Calculated properties

At the HSE06 level, Cl6CuRbSb in No. 1 shows a max abs(m) in Cu atomic spheres of 0.65 μ_B.